First-principles data

crystal; space group; theory; result
PRh2Y; Cmcm; r2SCAN; "ε″ (interband, 0.5 eV) 41; ε″ (interband, 0.75 eV) 38; ε″ (interband, 1 eV) 35; ε″ (interband, 1.25 eV) 25; ε″ (interband, 1.5 eV) 27; ε″ (interband, 2 eV) 19"
CoPt8W2; C2/m; r2SCAN; on-site magnetic moment m_Co 2.22 μ_B
Ag3Ga3Zn2; P-1; r2SCAN; bulk resistivity times mean free path along the axis where the product is largest 12.4 ×10⁻¹⁶ Ω m²
UH12C8O6; P-1; r2SCAN+rVV10; "hole effective mass at 24° from [11−1] 0.79 m_0; hole band mass in a direction inclined at 7° to [100] 3.6 m_0"
InSiSr; P6_3/mmc; r2SCAN; "ε″ (interband, 3 eV) 15; ε″ (interband, 5 eV) 5.4"
MgO24Pt3S6; R3; r2SCAN; "avg. Bader vol. (Mg) 4.9 Å3; avg. Bader vol. (Pt) 14.0 Å3; avg. Bader vol. (S) 3.6 Å3; avg. Bader vol. (O) 14.7 Å3"
Au2PdSn4; C2/m; r2SCAN; C46 19.8 GPa
CoNi2CuAl4; R-3m; r2SCAN; "number of electrons in occupied 3d states per Co atom 8.0; mean energy of the filled cobalt 3d states measured from the Fermi level -2.25 eV; number of electrons in occupied 3d states per Ni atom 9.0; mean energy of the filled nickel 3d states measured from the Fermi level -2.53 eV; number of electrons in occupied 3d states per Cu atom 9.7; mean energy of the filled copper 3d states measured from the Fermi level -4.31 eV"